- C₂H₂BrN₃Zn (space group P2₁/c), n-type conduction: r²SCAN with spin–orbit coupling Seebeck coefficient at 900 K (doping 1e+18 per cm³) -778 μV/K, Seebeck coefficient at 900 K (doping 1e+19 per cm³) -580 μV/K, Seebeck coefficient at 900 K (doping 1e+20 per cm³) -381 μV/K, Seebeck coefficient at 900 K (doping 1e+21 per cm³) -180 μV/K
- AsTeSe₂ (space group P1), free holes: HSE06 with spin–orbit coupling Seebeck coefficient at 900 K (doping 1e+18 per cm³) 653 μV/K, Seebeck coefficient at 900 K (doping 1e+19 per cm³) 458 μV/K, Seebeck coefficient at 900 K (doping 1e+20 per cm³) 264 μV/K, Seebeck coefficient at 900 K (doping 1e+21 per cm³) 95 μV/K
- cubic perovskite rubidium calcium hydride, n-type conduction: HSE06 with spin–orbit coupling Seebeck coefficient at 900 K (doping 1e+18 per cm³) -642 μV/K, Seebeck coefficient at 900 K (doping 1e+19 per cm³) -444 μV/K, Seebeck coefficient at 900 K (doping 1e+20 per cm³) -251 μV/K, Seebeck coefficient at 900 K (doping 1e+21 per cm³) -92 μV/K
- Li₆Si₂O₇ (lithium pyrosilicate) (space group P4̄2₁m), n-type conduction: r²SCAN with spin–orbit coupling Seebeck coefficient at 900 K (doping 1e+18 per cm³) -582 μV/K, Seebeck coefficient at 900 K (doping 1e+19 per cm³) -385 μV/K, Seebeck coefficient at 900 K (doping 1e+20 per cm³) -197 μV/K, Seebeck coefficient at 900 K (doping 1e+21 per cm³) -63 μV/K
- PbFCl-type NdSeF, free holes: r²SCAN with spin–orbit coupling Seebeck coefficient at 900 K (doping 1e+18 per cm³) 616 μV/K, Seebeck coefficient at 900 K (doping 1e+19 per cm³) 422 μV/K, Seebeck coefficient at 900 K (doping 1e+20 per cm³) 233 μV/K, Seebeck coefficient at 900 K (doping 1e+21 per cm³) 102 μV/K
- delta1-lithium zinc phosphate, n-type conduction: HSE06 with spin–orbit coupling Seebeck coefficient at 900 K (doping 1e+18 per cm³) -556 μV/K, Seebeck coefficient at 900 K (doping 1e+19 per cm³) -359 μV/K, Seebeck coefficient at 900 K (doping 1e+20 per cm³) -174 μV/K
- Ge₄SiS₆ (space group Cc), free holes: HSE06 with spin–orbit coupling Seebeck coefficient at 900 K (doping 1e+18 per cm³) 715 μV/K, Seebeck coefficient at 900 K (doping 1e+19 per cm³) 516 μV/K, Seebeck coefficient at 900 K (doping 1e+20 per cm³) 319 μV/K, Seebeck coefficient at 900 K (doping 1e+21 per cm³) 133 μV/K
- Ag₂HgSiSe₂S₂ (space group Fmm2), n-type conduction: HSE06 with spin–orbit coupling Seebeck coefficient at 900 K (doping 1e+18 per cm³) -420 μV/K, Seebeck coefficient at 900 K (doping 1e+19 per cm³) -231 μV/K, Seebeck coefficient at 900 K (doping 1e+20 per cm³) -101 μV/K
- BaY₂S₄ (space group Pnma), n-type conduction: r²SCAN with spin–orbit coupling Seebeck coefficient at 900 K (doping 1e+18 per cm³) -572 μV/K, Seebeck coefficient at 900 K (doping 1e+19 per cm³) -375 μV/K, Seebeck coefficient at 900 K (doping 1e+20 per cm³) -186 μV/K, Seebeck coefficient at 900 K (doping 1e+21 per cm³) -56 μV/K
- SiO₂ (silicon dioxide) (space group R3̄), free holes: r²SCAN with spin–orbit coupling (remark: The holes are so heavy that they may hop rather than move in bands, which the calculation assumes) Seebeck coefficient at 900 K (doping 1e+18 per cm³) 826 μV/K, Seebeck coefficient at 900 K (doping 1e+19 per cm³) 628 μV/K, Seebeck coefficient at 900 K (doping 1e+20 per cm³) 429 μV/K, Seebeck coefficient at 900 K (doping 1e+21 per cm³) 230 μV/K
- Cd₃BeTe₄ (space group P4̄3m), free holes: HSE06 with spin–orbit coupling Seebeck coefficient at 900 K (doping 1e+18 per cm³) 649 μV/K, Seebeck coefficient at 900 K (doping 1e+19 per cm³) 452 μV/K, Seebeck coefficient at 900 K (doping 1e+20 per cm³) 258 μV/K, Seebeck coefficient at 900 K (doping 1e+21 per cm³) 100 μV/K
- Cu₂ScInO₄ (space group P3̄m1), n-type conduction: HSE06 with spin–orbit coupling Seebeck coefficient at 900 K (doping 1e+18 per cm³) -561 μV/K, Seebeck coefficient at 900 K (doping 1e+19 per cm³) -364 μV/K, Seebeck coefficient at 900 K (doping 1e+20 per cm³) -175 μV/K
- hydrophilite (calcium chloride), n-type conduction: r²SCAN with spin–orbit coupling Seebeck coefficient at 900 K (doping 1e+18 per cm³) -696 μV/K, Seebeck coefficient at 900 K (doping 1e+19 per cm³) -499 μV/K, Seebeck coefficient at 900 K (doping 1e+20 per cm³) -310 μV/K, Seebeck coefficient at 900 K (doping 1e+21 per cm³) -165 μV/K
- CsYbBr₃ (space group Pm3̄m), n-type conduction: r²SCAN with spin–orbit coupling (remark: The undoped crystal's own electrons and holes change the coefficient by 10 μV/K or more up to 10¹⁹ per cm³ at 600 K and up to 10¹⁹ at 900 K, and the second set's often at heavier doping and lower temperature too. Those values hang on the gap, and on giving electrons and holes the same relaxation time. r2SCAN usually makes a gap too narrow. HSE06 gives these bands a gap of 2.36 eV) Seebeck coefficient at 900 K (doping 1e+18 per cm³) -253 μV/K, Seebeck coefficient at 900 K (doping 1e+19 per cm³) -247 μV/K, Seebeck coefficient at 900 K (doping 1e+20 per cm³) -198 μV/K, Seebeck coefficient at 900 K (doping 1e+21 per cm³) -118 μV/K
- Zn₃Se₂S (space group Cc), n-type conduction: r²SCAN with spin–orbit coupling Seebeck coefficient at 900 K (doping 1e+18 per cm³) -397 μV/K, Seebeck coefficient at 900 K (doping 1e+19 per cm³) -209 μV/K, Seebeck coefficient at 900 K (doping 1e+20 per cm³) -73 μV/K
- Cs2NaAsO4 (space group P21/m), electrons: r²SCAN with spin–orbit coupling Seebeck coefficient at 900 K (doping 1e+18 per cm³) -525 μV/K, Seebeck coefficient at 900 K (doping 1e+19 per cm³) -329 μV/K, Seebeck coefficient at 900 K (doping 1e+20 per cm³) -148 μV/K
- calcite CaCO3 (space group R-3c), holes: HSE06 with spin–orbit coupling Seebeck coefficient at 900 K (doping 1e+18 per cm³) 861 μV/K, Seebeck coefficient at 900 K (doping 1e+19 per cm³) 663 μV/K, Seebeck coefficient at 900 K (doping 1e+20 per cm³) 464 μV/K, Seebeck coefficient at 900 K (doping 1e+21 per cm³) 266 μV/K
- RuMo₂Se₄ (space group P1̄), free holes: r²SCAN with spin–orbit coupling (remark: The undoped crystal's own electrons and holes change the coefficient by 10 μV/K or more up to 10¹⁸ per cm³ at 600 K and up to 10¹⁹ at 900 K, and the second set's often at heavier doping and lower temperature too. Those values, of which some even have their sign reversed, hang on the gap, and on giving electrons and holes the same relaxation time. r2SCAN usually makes a gap too narrow. HSE06 gives these bands a gap of 0.85 eV) Seebeck coefficient at 900 K (doping 1e+18 per cm³) -2 μV/K, Seebeck coefficient at 900 K (doping 1e+19 per cm³) 204 μV/K, Seebeck coefficient at 900 K (doping 1e+20 per cm³) 284 μV/K, Seebeck coefficient at 900 K (doping 1e+21 per cm³) 133 μV/K
- Pb₂Sb₂O₇ (Naples yellow) (space group Ima2), free holes: HSE06 with spin–orbit coupling Seebeck coefficient at 900 K (doping 1e+18 per cm³) 817 μV/K, Seebeck coefficient at 900 K (doping 1e+19 per cm³) 619 μV/K, Seebeck coefficient at 900 K (doping 1e+20 per cm³) 420 μV/K, Seebeck coefficient at 900 K (doping 1e+21 per cm³) 221 μV/K
- CaSn₂O₅ (space group P1̄), free holes: r²SCAN with spin–orbit coupling Seebeck coefficient at 900 K (doping 1e+18 per cm³) 845 μV/K, Seebeck coefficient at 900 K (doping 1e+19 per cm³) 646 μV/K, Seebeck coefficient at 900 K (doping 1e+20 per cm³) 448 μV/K, Seebeck coefficient at 900 K (doping 1e+21 per cm³) 250 μV/K
- MgSeO₄ (magnesium selenate) (space group Pnma), n-type conduction: r²SCAN with spin–orbit coupling Seebeck coefficient at 900 K (doping 1e+18 per cm³) -562 μV/K, Seebeck coefficient at 900 K (doping 1e+19 per cm³) -366 μV/K, Seebeck coefficient at 900 K (doping 1e+20 per cm³) -180 μV/K
- BiSF (space group Pnma), electrons: r²SCAN with spin–orbit coupling Seebeck coefficient at 900 K (doping 1e+18 per cm³) -693 μV/K, Seebeck coefficient at 900 K (doping 1e+19 per cm³) -495 μV/K, Seebeck coefficient at 900 K (doping 1e+20 per cm³) -299 μV/K, Seebeck coefficient at 900 K (doping 1e+21 per cm³) -120 μV/K
- C₆H₈AgN₃O₂ (space group P2₁), free holes: HSE06 with spin–orbit coupling (remark: The holes are so heavy that they may hop rather than move in bands, which the calculation assumes) Seebeck coefficient at 900 K (doping 1e+18 per cm³) 795 μV/K, Seebeck coefficient at 900 K (doping 1e+19 per cm³) 596 μV/K, Seebeck coefficient at 900 K (doping 1e+20 per cm³) 398 μV/K, Seebeck coefficient at 900 K (doping 1e+21 per cm³) 198 μV/K
- LaAs₂P (space group Pm), free holes: r²SCAN with spin–orbit coupling (remark: The undoped crystal's own electrons and holes change the coefficient by 10 μV/K or more up to 10¹⁹ per cm³ at 300 K, up to 10²⁰ at 600 K and up to 10²¹ at 900 K, and the second set's often at heavier doping and lower temperature too. Those values, of which some even have their sign reversed, hang on the overlap, and on giving electrons and holes the same relaxation time. r2SCAN can close a real gap. HSE06 gives these bands no gap) Seebeck coefficient at 900 K (doping 1e+18 per cm³) -34 μV/K, Seebeck coefficient at 900 K (doping 1e+19 per cm³) -27 μV/K, Seebeck coefficient at 900 K (doping 1e+20 per cm³) 45 μV/K, Seebeck coefficient at 900 K (doping 1e+21 per cm³) 153 μV/K